DFT results

Task: estimate the r2SCAN+D3(BJ) result for GaTaO4 (Pbcn, #60).
Answer: harmonic mean of the directional hole effective masses 1.659 m0

Q: What does rev-vdW-DF2 give for InLaSe3 (P21/m)?
A: The harmonic mean of the directional hole effective masses is 0.466 m0.

Task: estimate the DFT (r2SCAN) result for Li2BaCaP2 (P-3m1, #164).
Answer: harmonic mean of the directional hole effective masses 0.277 m0

Task: estimate the DFT (r2SCAN) result for Tl2PdHgCl6 (C2/m, #12).
Answer: harmonic mean of the directional hole effective masses 2.085 m0

Task: estimate the TASK result for In2TeSe (P-3m1, #164).
Answer: harmonic mean of the directional hole effective masses 0.311 m0

Task: estimate the r2SCAN+rVV10 result for BeCdSn2As4 (I-4).
Answer: harmonic mean of the directional hole effective masses 0.096 m0

Q: What does rMGGAC give for SiS2 (P2_1/c, #14)?
A: The harmonic mean of the directional hole effective masses is 1.665 m0.

Task: estimate the vdW-DF-cx result for ZrSe2 (R-3m, #166).
Answer: harmonic mean of the directional hole effective masses 0.244 m0